Within HSE06, Cr7Al2 in P-3m1 is found to have an average volume per atom of 11.7 Å³/atom.
Mg4P6Sb12S in I-43m was studied in PBEsol, where its average volume per atom equals 31.8 Å³/atom.
InGaAl3Sb5 in Imm2 was studied in r2SCAN+SOC, where its average volume per atom equals 30.4 Å³/atom.
Cs4TlI4Cl in I4 (uniaxially strained by -1.6% along [100]) was studied in HSE06, where its average volume per atom equals 54.0 Å³/atom.
SrBi2O4 in C2/m was studied in PBEsol, where its average volume per atom equals 18.7 Å³/atom.
Cu3Ag in Cmmm was studied in LDA, where its average volume per atom equals 12.4 Å³/atom.
Within r2SCAN-L, RbSrRhF6 in P312 is found to have an average volume per atom of 17.3 Å³/atom.
Within LDA, V4ZnC2Sb in P-6m2 is found to have an average volume per atom of 12.1 Å³/atom.